{"formula": "CaFeCoC2", "sg": "I-4m2", "case": "(100) surface, 5.1 Å film", "xc": "r2SCAN+rVV10", "remark": "doubtful: it includes the strain energy of another functional's geometry", "surface energy γ [J/m2]": 2.41}
{"formula": "CaGePt2Si (100)", "sg": "P4/nmm", "case": "6.4 Å film", "xc": "vdW-DF3-opt2", "remark": "doubtful: it includes the strain energy of another functional's geometry", "surface energy γ [J/m2]": 1.13}
{"formula": "Au3Cu2 (110)", "sg": "I4/mmm", "case": "6.0 Å film", "measured": "Cu0.4Au0.6 (alloy): mean surface energy 0.91 J/m² (1123 K)", "xc": "DFT-PBEsol", "surface energy γ [J/m2]": 1.39}
{"formula": "AlLaZn (100)", "sg": "Imm2", "case": "4.6 Å film", "xc": "WC", "remark": "doubtful: it includes the strain energy of another functional's geometry", "surface energy γ [J/m2]": 1.34}
{"formula": "Sr2LuNbO6", "sg": "P21/c", "case": "(010) surface, 11.6 Å film", "xc": "SOGGA", "remark": "doubtful: it includes the strain energy of another functional's geometry", "surface energy γ [J/m2]": 1.20}
{"formula": "TlHClBr", "sg": "Cm", "case": "(010) surface, 7.5 Å film", "xc": "DFT-PBEsol", "surface energy γ [J/m2]": 0.09}
{"formula": "Nb4Rh (10-11)", "sg": "R-3m", "case": "11.4 Å film", "xc": "DFT-HSE06", "remark": "doubtful: it includes the strain energy of another functional's geometry", "surface energy γ [J/m2]": 2.80}
{"formula": "MgNi2Sb (110)", "sg": "Fm-3m", "case": "8.6 Å film", "xc": "DFT-HSE06", "remark": "doubtful: it includes the strain energy of another functional's geometry", "surface energy γ [J/m2]": 0.91}
{"formula": "VNbO4", "sg": "P2/c", "case": "(001) surface, 5.0 Å film", "xc": "DFT-r2SCAN", "surface energy γ [J/m2]": 1.30}
{"formula": "Hf2MoPd (110)", "sg": "Fm-3m", "case": "6.9 Å film", "xc": "PET-MAD-S 1.6 (machine-learned potential)", "surface energy γ [J/m2]": 2.48}
{"formula": "GeMnY (101)", "sg": "P4/nmm", "case": "10.3 Å film", "xc": "DFT-HSE06", "remark": "doubtful: it includes the strain energy of another functional's geometry", "surface energy γ [J/m2]": 1.75}
{"formula": "Br6CsMnY (11-20)", "sg": "P312", "case": "14.0 Å film", "xc": "DFT-HSE06", "surface energy γ [J/m2]": 0.14}
{"formula": "GeN2OSi (010)", "sg": "Cc", "case": "11.3 Å film", "xc": "DFT-HSE06", "surface energy γ [J/m2]": 1.98}
{"formula": "Co2Ru3 (10-10)", "sg": "P-3m1", "case": "4.6 Å film", "xc": "DFT-r2SCAN", "remark": "doubtful: it includes the strain energy of another functional's geometry", "surface energy γ [J/m2]": 2.60}
{"formula": "In5N2AsSb2", "sg": "Cm", "case": "(010) surface, 8.0 Å film", "xc": "DFT-r2SCAN", "surface energy γ [J/m2]": 0.41}
{"formula": "NbPd7 (100)", "sg": "I4/mmm", "case": "9.8 Å film", "xc": "DFT-r2SCAN", "surface energy γ [J/m2]": 1.94}
{"formula": "La2OSe2 (100)", "sg": "Cmc2_1", "case": "6.2 Å film", "xc": "DFT-r2SCAN", "surface energy γ [J/m2]": 0.87}
{"formula": "MoSiV2 (110)", "sg": "Ama2", "case": "9.6 Å film", "xc": "OFR2", "remark": "doubtful: it includes the strain energy of another functional's geometry", "surface energy γ [J/m2]": 2.85}
{"formula": "As2In5N2P (11-20)", "sg": "R3m", "case": "3.9 Å film", "xc": "DFT-r2SCAN", "surface energy γ [J/m2]": 0.38}
{"formula": "InPd8Sn2 (001)", "sg": "Immm", "case": "18.2 Å film", "xc": "HSEsol", "remark": "doubtful: it includes the strain energy of another functional's geometry", "surface energy γ [J/m2]": 1.56}
{"formula": "HfO8SiTi2 (100)", "sg": "Imm2", "case": "9.6 Å film", "xc": "TM", "remark": "doubtful: it includes the strain energy of another functional's geometry", "surface energy γ [J/m2]": 1.09}
{"formula": "CoHfNbSi2 (010)", "sg": "C2/m", "case": "7.6 Å film", "xc": "DFT-PBEsol", "surface energy γ [J/m2]": 2.71}
{"formula": "GaPRb (010)", "sg": "C2/m", "case": "9.9 Å film", "xc": "rMS-RPBEl", "remark": "doubtful: it includes the strain energy of another functional's geometry", "surface energy γ [J/m2]": 0.22}
{"formula": "AuNi2Sn (101)", "sg": "I4/mmm", "case": "13.2 Å film", "xc": "vdW-DF3-opt1", "remark": "doubtful: it includes the strain energy of another functional's geometry", "surface energy γ [J/m2]": 1.27}
{"formula": "CoFePt (110)", "sg": "I4mm", "case": "5.7 Å film", "xc": "DFT-HSE06", "remark": "doubtful: it includes the strain energy of another functional's geometry", "surface energy γ [J/m2]": 2.17}
{"formula": "ordered CaSnAs0.5P0.5 (110)", "sg": "P4mm", "case": "5.9 Å film", "xc": "BEEF-vdW", "remark": "doubtful: it includes the strain energy of another functional's geometry", "surface energy γ [J/m2]": 0.44}
{"formula": "ordered Hf0.5Zr0.5NbN2 (11-20)", "sg": "P3m1", "case": "7.6 Å film", "xc": "DFT-HSE06", "remark": "doubtful: it includes the strain energy of another functional's geometry", "surface energy γ [J/m2]": 2.55}
{"formula": "Ge3Nb4Ti (100)", "sg": "I4/mcm", "case": "10.1 Å film", "xc": "DFT-PBEsol", "surface energy γ [J/m2]": 2.61}
{"formula": "AuAg3In", "sg": "R3m", "case": "(11-20) surface, 7.4 Å film", "xc": "DFT (LDA)", "remark": "doubtful: it includes the strain energy of another functional's geometry", "surface energy γ [J/m2]": 1.17}
{"formula": "GeTi2 (101)", "sg": "P4/nmm", "case": "9.7 Å film", "xc": "r2SCAN+SOC", "remark": "doubtful: it includes the strain energy of another functional's geometry", "surface energy γ [J/m2]": 2.39}
{"formula": "ZrRhAs", "sg": "Pnma", "case": "(010) surface, 5.9 Å film", "xc": "r2SCAN+D3(BJ)+SOC", "remark": "doubtful: it includes the strain energy of another functional's geometry", "surface energy γ [J/m2]": 2.39}
{"formula": "Cs2TaBr6", "sg": "Fm-3m", "case": "(110) surface, 11.3 Å film", "xc": "MACE-MPA-0 (machine-learned potential)", "surface energy γ [J/m2]": 0.08}